Calculated properties

Compound; System; Functional; Remark; Result
hydroxylated MgO(111), with 13.1 bridging OH per nm²; "surface O atom (bonded to 2 H and 3 Mg; donating 2 H bonds to O; 0.3 Å above the adsorbate-free surface's top heavy atom) beside reacted WF6 (split into F5OW (with O from the slab, with no bond to the surface) and F (on Mg)), coverage 1.09 per nm²"; r2SCAN ΔSCF on r2SCAN+rVV10 geometries; "its lab check passed, but had no case like this; other products may be lower"; "O 1s binding energy (referenced to the vacuum level of the adsorbate-free surface, calibrated to one measured line) 536.44 eV; O 1s binding energy shift relative to the substrate peak 4.21 eV; O 1s CLS in the initial-state approximation, relative to the substrate peak 3.28 eV; final-state component of the O 1s CLS (referenced to the substrate line) 0.93 eV"
a-SiO2 between two TiN(001) contacts (1.7 extra O/nm²); "O atom (bonded to 1 Si at 1.62 Å, 1 Al at 1.82 Å and 1 Ti at 2.23 Å; bonded to the added Al; 2.2 Å into the amorphous SiO2 from the electrode's outer plane) at Al on N's site (2.0 Å into the amorphous SiO2 from the electrode's outer plane) in a stack"; PBEsol ΔSCF on r2SCAN geometries; "atoms' shifts narrowly missed their lab check; one small model of the interface; atoms move off their sites; the oxide's binding energies are probably too high"; O 1s CEBE (zero at E_F, scale calibrated to one measured line) 531.99 eV